* orthorhombic TaNbWMo (Cmmm): LAK (remark: doubtful: it includes the strain energy of another functional's geometry) ΔE vs. P4mm order 0.848 meV atom⁻¹
* orthorhombic MnCo2Al2Ga2 (F222): r2SCAN (remark: doubtful: it includes the strain energy of another functional's geometry) ΔE vs. P4mm order 3.047 meV atom⁻¹